## TiNi (nickel titanium) (Cmcm, #63)
optB88-vdW results
density of electronic states g(E) within roughly 0.4 eV on either side of the Fermi level: 1.020 states/eV per atom

## MnCo2Al (P4/mmm, #123), neutral cobalt-on-aluminum antisite (Co_Al), supercell size: 32 atoms
HSEsol results
remark: doubtful: the cells may be in different spin or electronic states, so their differences needn't come from the stated change
density of electronic states g(E) within roughly 0.4 eV on either side of the Fermi level: 0.298 states/eV per atom
spin polarization around the Fermi energy: -5.97 %
net μ_spin per cell: 51.74 Bohr magnetons
maximum site-projected spin moment: 3.594 Bohr magnetons

## Fe3Al (triiron aluminide) (Immm, #71)
HSE06 hybrid DFT results
remark: doubtful: it relaxed to a cell whose proportions differ from the given one's by over 8%
density of electronic states g(E) within roughly 0.4 eV on either side of the Fermi level: 0.427 states/eV per atom
spin polarization around the Fermi energy: -41.82 %
maximum site-projected spin moment: 2.951 Bohr magnetons
experiment: Fe3Al (D03, Fm-3m): ordered moment 1.46 μB (for Fe, 298 K, A site, neutron diffraction)

## YPd2Al (P63/mmc, #194)
r2SCAN+rVV10 results
density of electronic states g(E) within roughly 0.4 eV on either side of the Fermi level: 0.522 states/eV per atom

## PtBiS (P213)
DFT (PBEsol) results
density of electronic states g(E) within roughly 0.4 eV on either side of the Fermi level: 0.445 states/eV per atom
Voigt–Reuss–Hill shear modulus: 37.17 GPa
isotropic Young's modulus in the Voigt–Reuss–Hill (VRH) scheme: 100.5 GPa
elastic stiffness constant C11: 174.1 GPa
elastic stiffness constant C12: 82.04 GPa
elastic stiffness constant C44: 32.22 GPa

## Cu4Al3 (R-3, #148), neutral aluminum monovacancy (V_Al), supercell size: 28 atoms
HSE06 hybrid DFT results
density of electronic states g(E) within roughly 0.4 eV on either side of the Fermi level: 0.164 states/eV per atom

## Sr4Cu4Sc3AlN4 (I4mm, #107)
HSE06 hybrid DFT results
density of electronic states g(E) within roughly 0.4 eV on either side of the Fermi level: 0.212 states/eV per atom
formation energy referenced to the P4/nmm phases of SrCuAlN and SrCuScN: 0.205 meV per atom

## SmRhSi3 (I4mm, #107)
DFT (PBEsol) results
density of electronic states g(E) within roughly 0.4 eV on either side of the Fermi level: 1.681 states/eV per atom
spin polarization around the Fermi energy: 82.20 %

## Nb2CoNi3 (P63/mmc, #194), iron on the cobalt site (Fe_Co), 1/6 substitution
r2SCAN meta-GGA results
density of electronic states g(E) within roughly 0.4 eV on either side of the Fermi level: 1.117 states/eV per atom
spin polarization around the Fermi energy: -6.44 %
maximum site-projected spin moment: 2.928 Bohr magnetons

## GeSi6C (Amm2, #38)
HSE12 results
density of electronic states g(E) within roughly 0.4 eV on either side of the Fermi level: 0.035 states/eV per atom

## TiTaNi2Si4 (Pmm2, #25)
DFT-LDA results
density of electronic states g(E) within roughly 0.4 eV on either side of the Fermi level: 0.603 states/eV per atom

## Ga2AlP2As (Fmmm)
DFT (PBEsol) results
density of electronic states g(E) within roughly 0.4 eV on either side of the Fermi level: 0.432 states/eV per atom

## HfZrTi2N4 (R-3m, #166), neutral hydrogen in an interstitial position (H_i), supercell size: 32 atoms
optB88-vdW results
density of electronic states g(E) within roughly 0.4 eV on either side of the Fermi level: 0.386 states/eV per atom

## Pt2Pd9Cu (P4/mmm, #123), cadmium on the palladium site (Cd_Pd) (site 4 of 4), 5.56% Cd-doped
vdW-DF3-opt2 results
density of electronic states g(E) within roughly 0.4 eV on either side of the Fermi level: 1.373 states/eV per atom

## Sc5AsTe5 (C2/m, #12)
DFT-LDA results
density of electronic states g(E) within roughly 0.4 eV on either side of the Fermi level: 0.415 states/eV per atom

## NbW2Mo (Fm-3m, #225)
DFT-LDA results
density of electronic states g(E) within roughly 0.4 eV on either side of the Fermi level: 0.430 states/eV per atom
Voigt–Reuss–Hill shear modulus: 123.9 GPa
isotropic Young's modulus in the Voigt–Reuss–Hill (VRH) scheme: 325.8 GPa
elastic stiffness constant C11: 501.0 GPa
elastic stiffness constant C12: 190.3 GPa
elastic stiffness constant C44: 106.4 GPa